Simulation summary

Q: What does DFT (r2SCAN) give for tetragonal ZnW$_{2}$VNbTi$_{2}$ [I4mm]?
A: The volume is 15.7 Å³/atom.

Q: What does DFT (r2SCAN) give for a (102) slab of tetragonal CdHgSi$_{2}$As$_{4}$ [I$\bar{4}$]?
A: The specific surface energy is 0.61 J/m².

Task: estimate the r2SCAN+rVV10 result for a (210) slab of orthorhombic Ga$_{2}$CdGeAs$_{4}$ [Pmn2$_{1}$].
Answer: specific surface energy 0.67 J/m²

Task: estimate the Eliashberg theory (on r2SCAN's linear response, with PBEsol's spin-orbit correction) result for orthorhombic Hf$_{2}$O [Pnnm].
Answer: Sommerfeld coefficient γ (r2SCAN, SOC-corrected where applicable) 1.97 mJ/(mol K²), anisotropic Eliashberg T$_{c}$ (r2SCAN, with any spin-orbit correction) 0.0 K, dimensionless e-ph coupling constant 0.22, T$_{c}$ (isotropic Migdal–Eliashberg) 0.0 K, electron–phonon coupling constant times mean square phonon energy (r2SCAN, including any spin–orbit correction) 163 meV² and ω$_{log}$ (r2SCAN, with any SOC correction) 19.9 meV